Simulation summary

optB88-vdW on rev-vdW-DF2 geometries run on bare TiN(100) surface, ordered monolayer of the carboxylic acid C12H24O3 (R-COOH → RCOO* + ½ H2, R = 11-hydroxyundecyl), 3.2 × 10¹⁴ molecules/cm², 2 per cell (remark: this kind of calculation missed its lab check; such changes were mostly too negative; noisy by about 0.05 eV) finished: work function change upon coating = -0.03 eV
r2SCAN+rVV10 on rev-vdW-DF2 geometries run on bare tetragonal SrTiO3(001), TiO2-ended, ordered monolayer of the phosphonic acid C8H19O3P (R-PO(OH)2 → RPO3H* + H*, R = octyl, H* on a surface anion), 2.2 × 10¹⁴ molecules/cm², 2 per cell (remark: this kind of calculation missed its lab check; such changes were mostly too negative) finished: Φ_coated − Φ_uncoated (step in E_vac at zero band bending) = -0.60 eV
optB88-vdW on rev-vdW-DF2 geometries run on bare NiAl(110) surface, ordered monolayer of the carboxylic acid C11H5F17O2 (R-COOH → RCOO* + ½ H2, R = 1H,1H,2H,2H-perfluorodecyl), 2.47 × 10¹⁴ molecules/cm², 2 per cell (remark: this kind of calculation missed its lab check; such changes were mostly too negative; noisy by about 0.05 eV) finished: work function change upon coating = -0.25 eV
r2SCAN+rVV10 on rev-vdW-DF2 geometries run on bare Rh(111), ordered monolayer of the carboxylic acid C7H6O2 (R-COOH → RCOO* + ½ H2, R = phenyl), 4.6 molecules per nm², 2 per cell (remark: this kind of calculation missed its lab check; such changes were mostly too negative) finished: work function change upon coating = -1.82 eV
optB88-vdW on rev-vdW-DF2 geometries run on bare MgO(100) surface, ordered monolayer of the sulfonic acid C8H18O3S (R-SO3H → RSO3* + H*, R = octyl, H* on a surface anion), 4.55 × 10¹⁴ molecules/cm², 2 per cell (remark: this kind of calculation missed its lab check; such changes were mostly too negative) finished: Φ_coated − Φ_uncoated (step in E_vac at zero band bending) = 1.32 eV
optB88-vdW on rev-vdW-DF2 geometries run on bare Nb(110), ordered monolayer of the thiol C4H10S (R-SH → RS* + ½ H2, R = butyl), 5.21 molecules per nm², 2 per cell (remark: this kind of calculation missed its lab check; such changes were mostly too negative; noisy by about 0.05 eV) finished: work function change upon coating = -2.28 eV
rev-vdW-DF2 run on clean Au(111), ordered monolayer of the amine C12H27N (R-NH2 → RNH2*, R = dodecyl), 5.49 × 10¹⁴ molecules/cm², 2 per cell (remark: this kind of calculation missed its lab check; such changes were mostly too negative; without the herringbone reconstruction; not every molecule is bonded to the surface) finished: work function change upon coating = -2.14 eV
rev-vdW-DF2 run on bare hexagonal La2O3(0001), ordered monolayer of the carboxylic acid C9H18O2 (R-COOH → RCOO* + H*, R = octyl, H* on a surface anion), 4.99 molecules per nm², 2 per cell (remark: this kind of calculation missed its lab check; such changes were mostly too negative; includes a rearrangement of the surface) finished: Φ_coated − Φ_uncoated (step in E_vac at zero band bending) = -0.53 eV
optB88-vdW on rev-vdW-DF2 geometries run on bare Ti(0001), ordered monolayer of the phosphonic acid C4H11O3P (R-PO(OH)2 → RPO3H* + ½ H2, R = butyl), 4.49 molecules per nm², 1 per cell (remark: this kind of calculation missed its lab check; r2SCAN+rVV10's magnetism here may be an artefact; such changes were mostly too negative; noisy by about 0.05 eV; without spin, though the layer may be magnetic) finished: work function change upon coating = -2.20 eV
r2SCAN+rVV10 on rev-vdW-DF2 geometries run on clean Ru(0001), ordered monolayer of the amine C10H6F17N (R-NH2 → RNH2*, R = 1H,1H,2H,2H-perfluorodecyl), 3.17 × 10¹⁴ molecules/cm², 2 per cell (remark: this kind of calculation missed its lab check; such changes were mostly too negative) finished: work function change upon coating = -1.46 eV
BEEF-vdW on rev-vdW-DF2 geometries run on bare α-Al2O3(1-102), ordered monolayer of the amine C4H11N (R-NH2 → RNH2*, R = butyl), 2.74 molecules per nm², 2 per cell (remark: this kind of calculation missed its lab check; such changes were mostly too negative) finished: Φ_coated − Φ_uncoated (step in E_vac at zero band bending) = -1.85 eV
rev-vdW-DF2 run on clean Mo(110), ordered monolayer of the carboxylic acid C12H25NO2 (R-COOH → RCOO* + ½ H2, R = 11-aminoundecyl), 4.77 × 10¹⁴ molecules/cm², 1 per cell (remark: this kind of calculation missed its lab check; such changes were mostly too negative; a carboxylate has bent over, and binds through its carbon too) finished: work function change upon coating = -1.68 eV